crystal  space group  system  theory  result
SrSn3S4  Pm  Fe on Sn's site, site 1a at 0.21 0 0.51  r2SCAN+rVV10 with HSE06 band edges  (0/−) acceptor level above the valence band 0.94 eV; (0/−) acceptor level below the conduction band 0.14 eV
BaZrO3 (barium zirconate)  R-3c  vanadium incorporated on the zirconium sublattice  HSE06  (+/0) donor level above the valence band 1.86 eV; (+/0) donor level below the conduction band 2.84 eV; (0/−) acceptor level above the valence band 2.61 eV; (0/−) acceptor level below the conduction band 2.09 eV; (−/2−) double acceptor level above the valence band 3.86 eV; (−/2−) double acceptor level below the conduction band 0.85 eV
Ag2GeS2Te  Imm2  (100) surface, top layer Ag2GeS2Te, then Ag2GeS2Te, from the bulk band edges  r2SCAN+rVV10  valence band maximum below the vacuum level 5.26 eV
ScTaO4  Pnc2  Sc on Ta's site  r2SCAN with HSE06 band edges  no. of unpaired electrons for defect charge +2 2; no. of unpaired electrons for defect charge +1 1; no. of unpaired electrons for defect charge 0 0.00; no. of unpaired electrons for defect charge -1 1; no. of unpaired electrons for defect charge -2 0.00